Computed values

compound & space group & system & theory & ⟨δ⟩ relative to the SmPd$_3$ source [mm/s] \\
\hline
BaGd2Si2S8 & Cc & 155Gd Mössbauer spectrum & r2SCAN & 0.61 \\
Tl$_5$Gd$_3$ & Cmcm & recoil-free γ-ray resonance absorption by gadolinium-155 & r2SCAN & 0.57 \\
Gd4BC2Br3 & P21/m & 155Gd Mössbauer spectrum & r2SCAN & 0.47 \\
Ti$_2$Gd$_2$O$_7$ & Cmc2$_1$ & recoil-free γ-ray resonance absorption by gadolinium-155 & r2SCAN & 0.61 \\
V$_4$AcGd$_3$O$_{16}$ & C222 & recoil-free γ-ray resonance absorption by gadolinium-155 & r2SCAN & 0.62 \\
Ba3GdFe2O9 & P3m1 & 155Gd Mössbauer spectrum & r2SCAN & 0.38 \\